First-principles data

compound & case & theory & remark & result \\
\hline
pristine W(110) & reaction AlEt3 → C6H14Al* + H* (by C-H scission; AlEt3 = triethylaluminium) at a full inhibitor layer of butanethiol (bound by BuSH → C4H9S* + ½ H2; 6.1 per nm²), less one molecule per cell,, lateral cell area 1.48 nm², under 10 Pa of gas & transition-state theory on r2SCAN+rVV10 & not checked against measurements; from a constrained structure, not a true saddle; the inhibitors move aside, over an unknown barrier; the reference layer relaxed to a lower form; the top may be a constrained point on the way into the layer; with estimated vibrations & k$_B$ T² d ln k/dT for the reaction from the adsorbed state at 250 °C 0.96 eV; log10 of the pre-exponential factor for the reaction from the adsorbed state in s⁻¹ at 250 °C 10.1; log10 k$_{fwd}$ (k$_{fwd}$ in s⁻¹, adsorbed reactant) at 250 °C 0.9; log10 k$_r$ (reverse reaction, k$_r$ in s⁻¹) at 250 °C 0.3; log10 of the fraction of impinging molecules that react at 250 °C -11.9 \\
pristine Mo(110) & reaction C8H20NSi* + H2 → SiMe2(nBu)(NMe2) + H* at a full inhibitor layer of butyl(dimethylamino)dimethylsilane (bound by SiMe2(nBu)(NMe2) → SiC8H20N* + ½ H2; 2.0 per nm²), 1.54 nm² supercell & RPBE//r2SCAN+rVV10 & r2SCAN+rVV10 missed its lab check on layers' densities and losses & energy of the adsorbed products relative to the separated reactants -0.48 eV; reaction energy between isolated reactants and isolated products -1.89 eV; desorption energy E$_{des}$ of the gas-phase product -1.41 eV \\
amorphous HfO2 with 6.7 OH per nm² & HfCl4 adsorbed on a full inhibitor layer of pinacolborane (bound by HBpin + H* → BC6H12O2* + H2; 3.3 per nm²), less one molecule per cell,, 1.19 nm² cell & transition-state theory on HSE06-D3(BJ)//r2SCAN+rVV10 & not checked against measurements; it binds more strongly between the inhibitors; one patch of a glass that a learned potential made; with estimated vibrations & Arrhenius activation energy for molecular desorption (250 °C) 0.64 eV; log10 k$_{des}$ (k$_{des}$ in s⁻¹) for desorption of the intact molecule at 150 °C 8.8; log10 k$_{des}$ (k$_{des}$ in s⁻¹) for desorption of the intact molecule at 250 °C 10.3; log10 k$_{des}$ (k$_{des}$ in s⁻¹) for desorption of the intact molecule at 350 °C 11.3 \\
pristine Cu(111) & tricarbonyl(trimethylenemethane)ruthenium adsorbed on a full inhibitor layer of HCOOH (bound by HCOOH → CHO2* + ½ H2; 6.7 per nm²), 1.48 nm² supercell & r2SCAN+rVV10 & - & closest H···O contact, H of the molecule to O of an inhibitor 2.41 Å; Ru height of the precursor above the pristine layer's top heavy atom 3.9 Å; net Bader charge of the adsorbed molecule -0.01 e \\
pristine Ru(0001) & reaction HfCl4 → HfCl3* + Cl* at a full inhibitor layer of CF3C2H4SH (bound by CF3C2H4SH → C3H4SF3* + ½ H2; 5.7 per nm²), less one molecule per cell,, 1.57 nm² supercell & rev-vdW-DF2//r2SCAN+rVV10 & not checked against measurements; the inhibitors move aside, over an unknown barrier; the reference layer relaxed to a lower form; the top may be a constrained point on the way into the layer & transition-state energy referenced to the reactants at infinite separation 0.88 eV; change in transition-state energy on inhibition, inhibited minus uninhibited, most favourable site on each surface 3.21 eV \\
clean TiN(100) & reaction [C4H11Si]* + Ru(tmm)(CO)3 → [C4H11Si]Ru(tmm)(CO)2* + CO (Ru(tmm)(CO)3 = tricarbonyl(trimethylenemethane)ruthenium) at a full inhibitor layer of butylsilane (bound by SiH3(nBu) → SiC4H11* + ½ H2; 5.6 per nm²), 1.78 nm² supercell & rev-vdW-DF2//r2SCAN+rVV10 & not checked against measurements; from a constrained structure, not a true saddle; other bonds change too & transition-state energy referenced to the reactants at infinite separation 6.70 eV \\
a-Si$_3$N$_4$ surface bearing 4.3 NH$_2$ groups and 4.3 NH groups per nm² & HfCl4 adsorbed on a full inhibitor layer of pinacolborane (bound by HBpin + H* → BC6H12O2* + H2; 1.7 per nm²), 1.16 nm² supercell & r2SCAN+rVV10 & one patch of a glass that a learned potential made; the slab has a lower form & shortest Cl–H distance between the molecule and the surface (Cl in the molecule, H in the surface) 2.49 Å; shortest Hf–N distance between the molecule and the surface (Hf in the molecule, N in the surface) 2.31 Å; Hf height of the precursor above the pristine layer's top heavy atom -4.1 Å; net Bader charge of the adsorbed molecule -0.14 e \\
Si(110), with one H on each top Si atom & reaction Si-H* + MoO2Cl2 → Si-Cl* + MoHO2Cl, 1.25 nm² cell, gas at 10 Pa & transition-state theory on optB88-vdW//r2SCAN+rVV10 & r2SCAN+rVV10 missed its lab check on sticking probabilities & log10 of the net turnover frequency in s⁻¹ at 150 °C, neglecting competing reactions -11.4 \\
dimerized (100) face of Si$_{0.5}$Ge$_{0.5}$ (2×1 reconstruction, every dimer atom singly H-terminated) & reaction Ge-H* + Ru(tmm)(CO)3 → Ge-Ru(CO)3(tmm·H)* (Ru(tmm)(CO)3 = tricarbonyl(trimethylenemethane)ruthenium), lateral cell area 1.22 nm², under 10 Pa of gas & transition-state theory on HSE06-D3(BJ)//r2SCAN+rVV10 & r2SCAN+rVV10 missed its lab check on sticking probabilities; a higher saddle may lie on the way; an unconfirmed saddle; from a constrained structure, not a true saddle; one random arrangement of the alloy & k$_B$ T² d ln k/dT for the reaction from the adsorbed state at 250 °C 1.56 eV; log10 k$_{fwd}$ (k$_{fwd}$ in s⁻¹, adsorbed reactant) at 250 °C -1.7; log10 k$_r$ (reverse reaction, k$_r$ in s⁻¹) at 250 °C -7.2; log10 of the fraction of impinging molecules that react at 250 °C -14.3 \\
a-SiO$_2$ with a surface OH coverage of 4.1 per nm² & reaction O-H* + SiH2I2 → O-SiH2I* + HI at a full inhibitor layer of (dimethylamino)trimethylsilane (bound by SiMe3(NMe2) + H* → SiC3H9* + C2H7N; 2.8 per nm²), 1.45 nm² supercell & r2SCAN+rVV10 & not checked against measurements; one patch of a glass that a learned potential made; the slab has a lower form & transition-state energy referenced to the reactants at infinite separation 1.14 eV; transition-state energy relative to the adsorbed state 1.56 eV; change in transition-state energy on inhibition, inhibited minus uninhibited, most favourable site on each surface 0.97 eV; energy of the adsorbed products relative to the separated reactants -0.34 eV; reaction energy between isolated reactants and isolated products -0.09 eV \\
Al$_2$O$_3$ (amorphous, bare surface) & reaction Ru(tmm)(CO)3 → Ru(tmm)(CO)2* + CO (Ru(tmm)(CO)3 = tricarbonyl(trimethylenemethane)ruthenium) at a full inhibitor layer of (dimethylamino)trimethylsilane (bound by SiMe3(NMe2) → SiC4H12N* + CH3*; 0.9 per nm²), lateral cell area 1.11 nm², under 10 Pa of gas & transition-state theory on ωB97M-V//r2SCAN+rVV10 & not checked against measurements; an unconfirmed saddle; one patch of a glass that a learned potential made; with estimated vibrations & k$_B$ T² d ln k/dT for the reaction from the adsorbed state at 250 °C 1.41 eV; log10 k$_{fwd}$ (k$_{fwd}$ in s⁻¹, adsorbed reactant) at 250 °C -0.7; log10 k$_r$ (reverse reaction, k$_r$ in s⁻¹) at 250 °C 9.4; log10 of the fraction of impinging molecules that react at 250 °C -10.1 \\